Formula	System	Theory	Remark	Result
a-Si3N4 with an areal density of 4.3 per nm² for NH2 and 4.3 per nm² for NH	Mo(CO)6 adsorbed on a full inhibitor layer of benzenethiol (bound by PhSH + NH2* → C6H5S* + NH3; 3.4 per nm²), less one molecule per cell,, 1.16 nm² surface unit cell, gas-phase pressure of 10 Pa	transition-state theory on optB88-vdW//r²SCAN+rVV10	not checked against measurements; one patch of a glass that a learned potential made; the slab has a lower form; with estimated vibrations	lg θeq for molecular adsorption at 250 °C, with no reactions considered -6.9
α-cristobalite SiO2(101) with 4.9 Q³ silanols/nm²	Ta atom (in Cl3HTa; bonded to H and 3 Cl, and to 2 O of the surface) of the adsorbed product of the step O-TaCl4* + SiH4 → O-TaHCl3* + SiH3Cl (earlier: TaCl5 binds at O-H and loses Cl as HCl), 0.61 nm⁻² coverage	r²SCAN+rVV10	the product may have lower forms	d(Ta–H) 1.76 angstrom; shortest Ta–Cl bond length 2.25 angstrom; d_max(Ta–Cl) 2.35 angstrom; distance from Ta to the nearest surface O atom 1.89 angstrom; distance from Ta to the farthest surface O atom bonded to it 2.39 angstrom; height z (z = 0 at the top heavy atom of the adsorbate-free surface) 1.2 angstrom